DFT results

clean (100) surface of TiN, bis(N,N'-diisopropylacetamidinato)cobalt adsorbed, 1.78 nm² cell
functional: transition-state theory on optB88-vdW//r²SCAN+rVV10
remark: not checked against measurements; the adsorbed molecule has a nearly broken bond
Arrhenius parameter Ea of molecular desorption at 250 °C: 3.19 eV
base-10 logarithm of the rate constant for desorption of the intact molecule in s⁻¹ at 150 °C: -14.5
base-10 logarithm of the rate constant for desorption of the intact molecule in s⁻¹ at 250 °C: -7.2
base-10 logarithm of the rate constant for desorption of the intact molecule in s⁻¹ at 350 °C: -2.3
base-10 logarithm of the rate constant for desorption of the intact molecule in s⁻¹ at 450 °C: 1.3

amorphous HfO2 surface with 6.7 F atoms per nm², tricarbonyl(trimethylenemethane)ruthenium adsorbed on a full inhibitor layer of aniline (bound by aniline → aniline*; 3.3 per nm²), 1.19 nm² cell
functional: transition-state theory on ωB97M-V//r²SCAN+rVV10
remark: not checked against measurements; one patch of a glass that a learned potential made; the slab has a lower form; with estimated vibrations
Arrhenius parameter Ea of molecular desorption at 250 °C: 0.57 eV
base-10 logarithm of the rate constant for desorption of the intact molecule in s⁻¹ at 150 °C: 10.7
base-10 logarithm of the rate constant for desorption of the intact molecule in s⁻¹ at 250 °C: 12.0
base-10 logarithm of the rate constant for desorption of the intact molecule in s⁻¹ at 350 °C: 12.9

a-SiO2 with an OH site density of 4.1 sites/nm², tris(cyclopentadienyl)lanthanum adsorbed on a full inhibitor layer of (dimethylamino)trimethylsilane (bound by SiMe3(NMe2) + H* → SiC3H9* + C2H7N; 2.8 per nm²), less one molecule per cell,, 1.45 nm² cell
functional: transition-state theory on r²SCAN+rVV10
remark: not checked against measurements; one patch of a glass that a learned potential made; the slab has a lower form; with estimated vibrations
Arrhenius parameter Ea of molecular desorption at 250 °C: 0.90 eV
base-10 logarithm of the Arrhenius A factor for non-dissociative desorption in s⁻¹ at 250 °C: 17.6
base-10 logarithm of the rate constant for desorption of the intact molecule in s⁻¹ at 150 °C: 6.8
base-10 logarithm of the rate constant for desorption of the intact molecule in s⁻¹ at 250 °C: 8.9
base-10 logarithm of the rate constant for desorption of the intact molecule in s⁻¹ at 350 °C: 10.2

clean Ru(0001), H2O adsorbed on a full inhibitor layer of pivalic acid (bound by tBuCOOH → C5H9O2* + ½ H2; 3.8 per nm²), 1.57 nm² cell
functional: transition-state theory on r²SCAN+rVV10
remark: this method missed its lab check on layers' densities and losses
Arrhenius parameter Ea of molecular desorption at 250 °C: 0.99 eV
base-10 logarithm of the Arrhenius A factor for non-dissociative desorption in s⁻¹ at 250 °C: 16.7
base-10 logarithm of the rate constant for desorption of the intact molecule in s⁻¹ at 150 °C: 5.0
base-10 logarithm of the rate constant for desorption of the intact molecule in s⁻¹ at 250 °C: 7.2
base-10 logarithm of the rate constant for desorption of the intact molecule in s⁻¹ at 350 °C: 8.7
base-10 logarithm of the rate constant for desorption of the intact molecule in s⁻¹ at 450 °C: 9.8

clean W(110), trimethylaluminium adsorbed on a full inhibitor layer of aniline (bound by aniline → C6H6N* + ½ H2; 2.7 per nm²), less one molecule per cell,, 1.48 nm² cell
functional: transition-state theory on optB88-vdW//r²SCAN+rVV10
remark: not checked against measurements; with estimated vibrations
Arrhenius parameter Ea of molecular desorption at 250 °C: 1.73 eV
base-10 logarithm of the rate constant for desorption of the intact molecule in s⁻¹ at 150 °C: -1.4
base-10 logarithm of the rate constant for desorption of the intact molecule in s⁻¹ at 250 °C: 2.6
base-10 logarithm of the rate constant for desorption of the intact molecule in s⁻¹ at 350 °C: 5.3